Calculated properties

DD-RSH-CAM run on Y2TeSe2 in #71, fluorine atom occupying a tellurium lattice site finished: (+/0) donor level above the valence band = 2.39 eV, (+/0) donor level below the conduction band = 0.03 eV
r²SCAN run on ZrS in #109, (103) surface plane, outermost layer S, subsurface ZrS finished: WF = 3.93 eV